Computed values

Formula & Case & Theory & Remark & ΔE$_{seg}$ from a substitutional site in bulk IrAl (negative = attractive) [eV] \\
\hline
S-for-Al substitution at the Σ5 (310)[001] symmetric tilt grain boundary in IrAl of CsCl type & on the most open Al site of the GB, 1 solute/0.85 nm² & r²SCAN & not checked against measurements & -1.93 \\
phosphorus substituted for aluminum at the coincidence interface of IrAl(110) and oxygen-terminated alpha-quartz SiO$_{2}$(0001) & solute replacing Al, d = 1.7 Å from the interface plane, solute density 1/1.27 nm⁻², coincidence cell 10:6, twist 0°, ε(SiO$_{2}$) = 1.4%, -0.6% & r²SCAN & not checked against measurements; an idealized interface, with no sites tried inside the SiO2; the partner has distorted; the host has moments that may be an artifact & -2.26 \\